First-principles data

Calculations on V_Si near the interface of SiO<sub>2</sub> on the 4H polytype of SiC, (1-100) face (1.0 Å into the 4H-SiC from interface 1, at a site bonded to 3 C + 1 O) with DFT-r2SCAN (remark: one site in one model; one charge is only metastable; includes a wider rearrangement of the stack; its rebonding leaves an atom further out short of a bond; not converged with the cell's size; the same calculation in HSE06 missed its lab check) yield a -2/-3 trap level above the valence band edge of 4H-SiC of 3.20 eV and a -3/-4 trap level above the valence band edge of 4H-SiC of 3.07 eV.